{"compound": "monoclinic HfO2", "system": "Br dopant on an O site (BrO), 3-fold Hf-coordinated O site, mean distance 2.08 Å, total magnetic moment 0 μB for q = +3 and 1 μB for q = +2", "method": "HISS", "remark": "it has rearranged away from the named sites; a lower electronic state was found; one charge is never the lowest (negative U); from an extrapolated curve; such barriers missed their lab check, and real ones can be far lower", "classical capture barrier from the configuration-coordinate curves (electron capture at charge +3) [eV]": 0.26}